Task: estimate the DFT-HSE06 result for barium strontium gallium silicide (Ba3SrGa4Si4) [P-6m2, #187].
Answer: elastic constant C33 84.94 GPa, elastic constant C44 39.13 GPa, highest zone-centre vibration of the computed cell 360.4 cm⁻¹, energy of mixing from SrGaSi and BaGaSi in the P-6m2 structure 5.923 meV/atom, Poisson's ratio (Hill average) 0.187 and longitudinal speed of sound in a polycrystal 4.851 km/s

Q: What does r2SCAN+D3(BJ) give for In2Lu2SSe5 [Cm, #8]?
A: The hole mass (harmonic mean over directions) is 0.436 m_e, the shear modulus (Hill average) is 17.74 GPa, the Young's modulus (Hill average) is 45.72 GPa and the Poisson's ratio (Hill average) is 0.288.

Task: estimate the DFT-r2SCAN result for strontium nickel copper antimonide (Sr2NiCuSb2) [P-6m2, #187] (biaxially strained by -2.4% in the (0001) plane) (remark: without LO-TO splitting).
Answer: highest zone-center phonon frequency 240 cm⁻¹

Task: estimate the SOGGA result for magnesium tin oxide (Mg2SnO4) [Pbam, #55].
Answer: calculated band gap 2.9 eV

Task: estimate the DFT-PBEsol result for Sn2Si3Ge5 [R3m].
Answer: volume 24 Å³ per atom

Task: estimate the rev-vdW-DF2 result for yttrium hafnium oxide (Y2HfO3) [I4/mmm, #139].
Answer: formation energy -2.8 eV per atom

Q: What does r2SCAN-L give for intermetallic ZrTaMn2 [Cmmm, #65]?
A: The net magnetic moment is 0.1 μB per atom.

Q: What does DFT-r2SCAN give for hafnium titanium platinum antimonide (HfTi2Pt4Sb4) [I-42m, #121]?
A: The mean electron effective mass is 0.85 electron masses.

Q: What does r2SCAN+D3(BJ) give for Pt2S2Se4Zr [P3m1, #156] (shear strain of +1.5% between the [11-20] and [1-100] directions)?
A: The mean distance to the nearest neighbour is 2.512 Å, the shortest distance from S to its first shell of neighbours is 2.422 Å and the longest distance from S to its first shell of neighbours is 2.564 Å.

Task: estimate the DFT-r2SCAN result for Mo2P3 [P-6m2] (remark: without LO-TO splitting).
Answer: highest zone-center phonon frequency 558 cm⁻¹

Q: What does DFT-PBEsol give for B2NP [P-4m2]?
A: The shear modulus (Hill average) is 214.5 GPa, the Young's modulus (Hill average) is 491.7 GPa, the elastic constant C11 is 515.7 GPa, the elastic constant C12 is 39.74 GPa and the elastic constant C13 is 118.2 GPa.

Task: estimate the DFT-PBEsol result for Pb2Sn2SSe3 [Pmm2] (+0.75% uniaxial strain along [010]).
Answer: volume 27 Å³ per atom

Q: What does DFT-r2SCAN give for RuNi3 [I4/mmm] (remark: without LO-TO splitting)?
A: The highest zone-center phonon frequency is 284 cm⁻¹.

Q: What does DFT-r2SCAN give for cesium silver gold telluride (Cs2AgAuTe2) [P-6m2, #187] (-1% strain applied along the [0001] axis) (remark: without LO-TO splitting)?
A: The highest zone-center phonon frequency is 134 cm⁻¹.

Q: What does DFT-PBEsol give for barium strontium ruthenium selenide (Ba2SrRuSe6) [I4/m, #87] (remark: doubtful: the cell is unstable against strain in DFT)?
A: The elastic constant C11 is 50.69 GPa, the elastic constant C12 is 76.14 GPa, the elastic constant C13 is 25.02 GPa, the elastic constant C33 is 103.6 GPa and the elastic constant C44 is 6.68 GPa.

Task: estimate the WC result for intermetallic HfCoNiIn [I-4m2, #119].
Answer: density of states within about 0.4 eV of the Fermi level 0.820 states/eV per atom, spin polarisation near the Fermi level -8.34 % and largest spin moment on one atom 0.412 μB